Task: estimate the binary-encounter-Bethe (BEB) theory on G0W0 levels//ωB97X-D3(BJ) result for gaseous GeMe3 (name: trimethylgermanium) (remark: not checked against measurements).
Answer: electron energy E_max at peak ionization cross section 65 eV

Task: estimate the binary-encounter-Bethe (BEB) theory on G0W0 levels//ωB97X-D3(BJ) result for gaseous InH3(SMe2) (name: (dimethyl sulfide)trihydridoindium) (remark: not checked against measurements).
Answer: electron energy E_max at peak ionization cross section 68 eV

Q: What does binary-encounter-Bethe (BEB) theory on G0W0 levels//ωB97X-D3(BJ) give for gaseous [InF3]2 (name: indium trifluoride dimer) (remark: not checked against measurements)?
A: The electron energy E_max at peak ionization cross section is 120 eV.

Q: What does binary-encounter-Bethe (BEB) theory on G0W0 levels//ωB97X-D3(BJ) give for gaseous AlMe2(StBu) (name: (tert-butanethiolato)dimethylaluminium) (remark: not checked against measurements)?
A: The electron energy E_max at peak ionization cross section is 67 eV.

Q: What does binary-encounter-Bethe (BEB) theory on G0W0 levels//ωB97X-D3(BJ) give for gaseous SbMe3 (name: trimethylantimony) (remark: not checked against measurements)?
A: The electron energy E_max at peak ionization cross section is 64 eV.

Q: What does binary-encounter-Bethe (BEB) theory on G0W0 levels//ωB97X-D3(BJ) give for gaseous GeF(NH2)3 (name: triaminofluorogermane) (remark: not checked against measurements)?
A: The electron energy E_max at peak ionization cross section is 82 eV.

Q: What does binary-encounter-Bethe (BEB) theory on G0W0 levels//ωB97X-D3(BJ) give for gaseous GeMe3(CF3) (name: trimethyl(trifluoromethyl)germane) (remark: not checked against measurements)?
A: The electron energy E_max at peak ionization cross section is 85 eV.

Task: estimate the binary-encounter-Bethe (BEB) theory on G0W0 levels//ωB97X-D3(BJ) result for gaseous GaMe2(CH2tBu) (name: dimethyl(neopentyl)gallium) (remark: not checked against measurements).
Answer: electron energy E_max at peak ionization cross section 72 eV

Task: estimate the binary-encounter-Bethe (BEB) theory on G0W0 levels//ωB97X-D3(BJ) result for gaseous InCl(OH)2 (name: chlorodihydroxoindium) (remark: not checked against measurements).
Answer: electron energy E_max at peak ionization cross section 86 eV

Task: estimate the binary-encounter-Bethe (BEB) theory on G0W0 levels//ωB97X-D3(BJ) result for gaseous SnCl3(OSiMe3) (name: trichloro(trimethylsiloxo)tin) (remark: not checked against measurements).
Answer: electron energy E_max at peak ionization cross section 70 eV

Q: What does binary-encounter-Bethe (BEB) theory on G0W0 levels//ωB97X-D3(BJ) give for gaseous H2S2 (name: disulfane) (remark: not checked against measurements)?
A: The electron energy E_max at peak ionization cross section is 61 eV.

Task: estimate the binary-encounter-Bethe (BEB) theory on Hartree-Fock orbitals with an ωB97M-V threshold result for gaseous MgCp2(OH2) (name: aquabis(cyclopentadienyl)magnesium) (remark: not checked against measurements).
Answer: electron energy E_max at peak ionization cross section 71 eV

Q: What does binary-encounter-Bethe (BEB) theory on G0W0 levels//ωB97X-D3(BJ) give for gaseous HCNH (name: iminomethyl radical) (remark: not checked against measurements)?
A: The electron energy E_max at peak ionization cross section is 78 eV.

Q: What does binary-encounter-Bethe (BEB) theory on G0W0 levels//ωB97X-D3(BJ) give for gaseous pyrazole (remark: not checked against measurements)?
A: The electron energy E_max at peak ionization cross section is 77 eV.

Q: What does binary-encounter-Bethe (BEB) theory on G0W0 levels//ωB97X-D3(BJ) give for gaseous SiMe2(NiPr2) (name: (diisopropylamido)dimethylsilicon) (remark: not checked against measurements)?
A: The electron energy E_max at peak ionization cross section is 70 eV.

Task: estimate the binary-encounter-Bethe (BEB) theory on G0W0 levels//ωB97X-D3(BJ) result for gaseous PClBr2 (name: dibromochlorophosphine) (remark: not checked against measurements).
Answer: electron energy E_max at peak ionization cross section 62 eV